DFT results

* Zn4TeCl6 (space group F-43m): r2SCAN+rVV10 volume per atom 32 Å³ per atom